cubic IrPt<sub>7</sub> in Fm-3m, #225 / HSE06 / electronic density of states near the Fermi level (within about 0.4 eV): 1.186 states/eV per atom
Y5N in R-3m, (11-20) surface, 6.9 Å film / HSE06 / calculated bandgap: 0.00 eV
trigonal MgLa<sub>3</sub>Al<sub>2</sub>(10-10) surface in P-3m1, #164, 9.3 Å slab / SOGGA / electronic density of states near the Fermi level (within about 0.2 eV): 0.901 states/eV per atom
Rb3KGa4H4 in Pm / SevenNet-l3i5+D3(BJ) (machine-learned potential) / E<sub>f</sub>: -0.23 eV/atom
wolframite-type scandium tantalate in P2/c, #13, Nb<sub>Sc</sub> defect, site fraction 1/4 / vdW-DF-C09 / net magnetic moment of the simulation cell (spin only): 2 Bohr magnetons / max. atomic spin moment m<sub>s</sub>: 1.268 Bohr magnetons
tetragonal Y<sub>4</sub>ScAs<sub>5</sub>(001) surface in I4/m, #87, 8.5 Å slab / r²SCAN / electronic density of states near the Fermi level (within about 0.2 eV): 0.043 states/eV per atom
tetragonal TaNb<sub>2</sub>Al in P4/mmm, #123, Mo<sub>Ta</sub> defect, site fraction 1/8 / OFR2 / electronic density of states near the Fermi level (within about 0.4 eV): 0.707 states/eV per atom
tetragonal Mg<sub>2</sub>RhAu(110) surface in P4/mmm, #123, 9.1 Å slab / r²SCAN / electronic density of states near the Fermi level (within about 0.2 eV): 0.377 states/eV per atom
orthorhombic SrCaHgP<sub>2</sub> in Cmc2<sub>1</sub>, #36 / PBEsol / orientationally averaged effective hole mass (harmonic average): 0.210 m₀ / G<sub>VRH</sub>: 32.49 GPa / isotropic Young's modulus in the Voigt–Reuss–Hill (VRH) scheme: 80.61 GPa / Poisson's ratio (Hill): 0.240 / aggregate compressional wave velocity V<sub>P</sub>: 4.195 km/s
TiWRu3Co3 in P-4m2, Zr substituting for Ti, 1 in 4 / PET-OMAD-S (machine-learned potential) / substitutional energy: 0.33 eV
Cd2SeTe in Cm, (010) surface, 11.1 Å film / HISS / calculated bandgap: 2.38 eV
tetragonal Y<sub>2</sub>FeZnC in P4/mmm, #123, Ni<sub>Fe</sub> defect, site fraction 1/6 / GAM / electronic density of states near the Fermi level (within about 0.4 eV): 0.539 states/eV per atom
Ta2WCN2 in #1, neutral vacancy on the W sublattice (V_W), 36-atom cell / r2SCAN+D3(BJ)-ATM+SOC / electronic density of states near the Fermi level (within about 0.4 eV): 0.217 states/eV per atom
orthorhombic InGaSb<sub>2</sub>(110) surface in Pmn2<sub>1</sub>, #31, 8.7 Å slab / LDA / electron affinity: 4.33 eV
tetragonal Mg<sub>4</sub>PtCu in I422, #97, V<sub>Cu</sub><sup>0</sup> defect, 48-atom simulation cell / r2SCAN+SOC / electronic density of states near the Fermi level (within about 0.4 eV): 0.372 states/eV per atom
trigonal Cd<sub>2</sub>HgSSe<sub>2</sub>(11-20) surface in P3m1, #156, 6.4 Å slab / vdW-DF-cx / valence band maximum below the vacuum level: 5.64 eV
tetragonal Ir<sub>5</sub>InGa<sub>4</sub>(110) surface in P4/mmm, #123, 8.5 Å slab / HISS / electron work function: 5.11 eV
rhombohedral PdCuO<sub>2</sub> in R-3m, #166 / PBEsol+DMFT / largest screened d-shell local moment in the paramagnetic phase: 0.625 Bohr magnetons / largest instantaneous d-electron local moment: 1.081 Bohr magnetons / ratio of the quasiparticle effective mass to the band mass: 2.160
monoclinic Na<sub>3</sub>LiMn<sub>2</sub>Br<sub>4</sub>Cl<sub>4</sub> in Pm, #6 / PBEsol / G<sub>VRH</sub>: 10.15 GPa / isotropic Young's modulus in the Voigt–Reuss–Hill (VRH) scheme: 25.53 GPa / ω<sub>max</sub>(Γ) of the simulation cell: 277.4 cm⁻¹ / max. atomic spin moment m<sub>s</sub>: 4.450 Bohr magnetons / ΔE<sub>mix</sub> vs. Pmm2 Li<sub>2</sub>MnBr<sub>2</sub>Cl<sub>2</sub> and Pmm2 Na<sub>2</sub>MnBr<sub>2</sub>Cl<sub>2</sub>: 3.824 meV atom⁻¹ / Poisson's ratio (Hill): 0.257
GeP, neutral P vacancy in a sheet, 48-atom cell, P-rich / MACE-MPA-0 (machine-learned potential) / defect formation enthalpy ΔH<sub>f</sub>: 0.91 eV
hexagonal Mg<sub>3</sub>ZnAl<sub>3</sub>Ge<sub>2</sub>(10-10) surface in P-62m, #189, 11.7 Å slab / PBEsol / surface energy γ: 0.85 J m-2
rhombohedral KLi<sub>2</sub>As in R-3m, #166 / r²SCAN / a: 4.427 Å / unit-cell edge length c: 16.73 Å
V4Rh4Co in I4/mmm / r2SCAN+rVV10 / E<sub>f</sub>: -0.29 eV/atom
Cr<sub>4</sub>Al, thin film exposing the (110) face, ≈9-Å-thick layer, film plane {310} in the underlying cubic frame, outermost Cr exchanged for V / SOGGA / electron work function: 3.78 eV